Simulation summary

formula; symmetry; method; static permittivity, as AMSET was given it; polar phonon's effective energy [meV]
BiSe2; C2/m; phonons at Γ and the response to a field (r2SCAN+rVV10); 52.0; 16